compound & symmetry & functional & result \\
\hline
Cu2GaAlSe2S2 & C2 & r2SCAN & Fröhlich α (electrons) 0.249; electron polaron binding energy 9.9 meV; electron polaron effective mass 0.19 mₑ; hole Fröhlich parameter αh 0.533; binding energy of the hole polaron 21 meV; mean LO phonon frequency ωLO 40 meV \\
ZnMoN2 & P63/mmc & r2SCAN & Fröhlich α (electrons) 0.667; electron polaron binding energy 21 meV; electron polaron effective mass 0.60 mₑ; hole Fröhlich parameter αh 0.812; binding energy of the hole polaron 26 meV; h⁺ polaron eff. mass 0.92 mₑ \\